Simulation summary

tetragonal LiCuIn2Te4 (I-4)
functional: DFT (PBE)
remark: doubtful: it includes the strain energy of another functional's geometry
enthalpy of mixing ΔH_mix from the I-42d end members CuInTe2 and LiInTe2: 4.132 meV atom⁻¹